First-principles data

HSE06+SOC predicts that mobile electrons in rhombohedral bismuth magnesium hafnium oxide Bi2MgHfO6 (R3) has a highest power factor over relaxation time (300 K) of 9.6 ×10¹⁰ W/(m K² s), a highest power factor over relaxation time (600 K) of 23 ×10¹⁰ W/(m K² s) and a highest power factor over relaxation time (900 K) of 33 ×10¹⁰ W/(m K² s).
HSE06+SOC predicts that mobile electrons in monoclinic calcium tungsten oxide Ca2WO5 (C2) has a highest power factor over relaxation time (300 K) of 8.0 ×10¹⁰ W/(m K² s), a highest power factor over relaxation time (600 K) of 14 ×10¹⁰ W/(m K² s) and a highest power factor over relaxation time (900 K) of 15 ×10¹⁰ W/(m K² s).
HSE06+SOC predicts that mobile electrons in tetragonal In2TeSe2 (I41md) has a highest power factor over relaxation time (300 K) of 2.9 ×10¹⁰ W/(m K² s), a highest power factor over relaxation time (600 K) of 12 ×10¹⁰ W/(m K² s) and a highest power factor over relaxation time (900 K) of 22 ×10¹⁰ W/(m K² s).
r²SCAN+SOC gives p-type carriers in monoclinic copper zirconium telluride Cu2ZrTe3 (C2/m) (remark: The undoped crystal's own electrons and holes change the coefficient by 10 μV/K or more up to 10¹⁹ per cm³ at 300 K, up to 10²⁰ at 600 K and up to 10²⁰ at 900 K, and the second set's often at heavier doping and lower temperature too. Those values, of which some even have their sign reversed, hang on the overlap, and on giving electrons and holes the same relaxation time. r2SCAN can close a real gap. HSE06 gives these bands a gap of 0.19 eV) a highest power factor over relaxation time (300 K) of 2.4 ×10¹⁰ W/(m K² s), a highest power factor over relaxation time (600 K) of 7.2 ×10¹⁰ W/(m K² s) and a highest power factor over relaxation time (900 K) of 14 ×10¹⁰ W/(m K² s).
HSE06+SOC gives mobile electrons in hexagonal K3Ta3O6(BO3)2 (P-62m) a highest power factor over relaxation time (300 K) of 4.9 ×10¹⁰ W/(m K² s), a highest power factor over relaxation time (600 K) of 14 ×10¹⁰ W/(m K² s) and a highest power factor over relaxation time (900 K) of 26 ×10¹⁰ W/(m K² s).
r²SCAN+SOC gives p-type carriers in trigonal magnesium aluminum selenide Mg2Al2Se5 (P-3m1) a highest power factor over relaxation time (with a coefficient of at least 100 microvolt per K, 300 K) of 2.5 ×10¹⁰ W/(m K² s).
HSE06+SOC predicts that electrons in Bi2In4S9 (P21/m) has a highest power factor over relaxation time (300 K) of 7.8 ×10¹⁰ W/(m K² s), a highest power factor over relaxation time (600 K) of 12 ×10¹⁰ W/(m K² s) and a highest power factor over relaxation time (900 K) of 15 ×10¹⁰ W/(m K² s).
HSE06+SOC gives p-type carriers in monazite-type CaSO4 (remark: The holes are so heavy that they may hop rather than move in bands, which the calculation assumes) a highest power factor over relaxation time (300 K) of 11 ×10¹⁰ W/(m K² s), a highest power factor over relaxation time (600 K) of 14 ×10¹⁰ W/(m K² s) and a highest power factor over relaxation time (900 K) of 14 ×10¹⁰ W/(m K² s).